Q: What does HSE06 hybrid DFT give for FeScO<sub>3</sub> (space group P6<sub>3</sub>/mmc, #194)?
A: The high-frequency dielectric constant is 4.68, the refractive index n is 2.16, the birefringence magnitude is 0.027, the reflectivity below the band gap is 0.135 and the electronic polarizability α<sub>e</sub> is 7.42 Å³ per formula unit.

Q: What does r2SCAN meta-GGA give for La2SeF4 (space group R-3m)?
A: The high-frequency dielectric constant is 4.09, the phonon contribution to the static permittivity is 11.7, the refractive index n is 2.02, the birefringence magnitude is 0.077, the reflectivity below the band gap is 0.114 and the electronic polarizability α<sub>e</sub> is 14.3 Å³ per formula unit.

Q: What does r2SCAN meta-GGA give for Ba2SrMoO6 (space group I4/m) (remark: has imaginary modes)?
A: The high-frequency dielectric constant is 4.37, the phonon contribution to the static permittivity is 26.4, the refractive index n is 2.09, the birefringence magnitude is 0.019, the reflectivity below the band gap is 0.124 and the electronic polarizability α<sub>e</sub> is 19.9 Å³ per formula unit.

Task: estimate the r2SCAN and r2SCAN+rVV10 result for PdTeO<sub>3</sub> (space group P2<sub>1</sub>/m, #11).
Answer: high-frequency dielectric constant 5.87, phonon contribution to the static permittivity 3.68, refractive index n 2.42, birefringence magnitude 0.167, reflectivity below the band gap 0.173 and electronic polarizability α<sub>e</sub> 11.2 Å³ per formula unit

Q: What does r2SCAN and r2SCAN+rVV10 give for ScPSe<sub>2</sub>S<sub>2</sub> (space group P-1, #2)?
A: The high-frequency dielectric constant is 6.09, the phonon contribution to the static permittivity is 3.14, the refractive index n is 2.47, the birefringence magnitude is 0.487, the reflectivity below the band gap is 0.179 and the electronic polarizability α<sub>e</sub> is 21.6 Å³ per formula unit.

Q: What does r2SCAN+U and HSE06 give for NiGaO<sub>3</sub> (space group P-1, #2)?
A: The high-frequency dielectric constant is 5.94, the phonon contribution to the static permittivity is 6.93, the refractive index n is 2.44, the birefringence magnitude is 0.413, the reflectivity below the band gap is 0.175 and the electronic polarizability α<sub>e</sub> is 7.01 Å³ per formula unit.

Task: estimate the r2SCAN+U and HSE06 result for Zn<sub>2</sub>VO<sub>4</sub> (space group C2/m, #12).
Answer: high-frequency dielectric constant 5.05, refractive index n 2.25, birefringence magnitude 0.250, reflectivity below the band gap 0.148, electronic polarizability α<sub>e</sub> 10.0 Å³ per formula unit and highest polar longitudinal optical phonon frequency 808 1/cm

Q: What does HSE06 hybrid DFT give for aluminum orthoniobate (space group Pnc2, #30)?
A: The high-frequency dielectric constant is 4.42, the refractive index n is 2.10, the birefringence magnitude is 0.128, the reflectivity below the band gap is 0.126 and the electronic polarizability α<sub>e</sub> is 7.70 Å³ per formula unit.

Task: estimate the HSE06 hybrid DFT result for diarsenic triselenide (space group P-3m1, #164).
Answer: high-frequency dielectric constant 22.8, refractive index n 4.77, birefringence magnitude 1.988, reflectivity below the band gap 0.427 and electronic polarizability α<sub>e</sub> 24.5 Å³ per formula unit
Experiment gives As2Se3 (amorphous) a refractive index of 2.7775 (at 10000 nm, 298 K). Experiment gives As2Se3 (phase not stated) an electronic permittivity of 8.8 (along c, 300 K).

Q: What does r2SCAN+U and HSE06 give for Mg<sub>14</sub>ZnCrO<sub>16</sub> (space group Pmmm, #47)?
A: The high-frequency dielectric constant is 3.20, the phonon contribution to the static permittivity is 7.50, the refractive index n is 1.79, the birefringence magnitude is 0.026, the reflectivity below the band gap is 0.080 and the electronic polarizability α<sub>e</sub> is 30.5 Å³ per formula unit.

Task: estimate the r2SCAN meta-GGA result for LaSF (space group P4/nmm).
Answer: high-frequency dielectric constant 5.20, phonon contribution to the static permittivity 11.8, refractive index n 2.28, birefringence magnitude 0.229, reflectivity below the band gap 0.152 and electronic polarizability α<sub>e</sub> 7.98 Å³ per formula unit
Measurements on LaSF (P4/nmm) find a refractive index of 2.06 (at 589 nm, middle principal value).

Task: estimate the HSE06 hybrid DFT result for Sr<sub>2</sub>CuO<sub>2</sub>Cl (space group R-3m, #166).
Answer: high-frequency dielectric constant 3.22, refractive index n 1.79, birefringence magnitude 0.072, reflectivity below the band gap 0.081 and electronic polarizability α<sub>e</sub> 12.9 Å³ per formula unit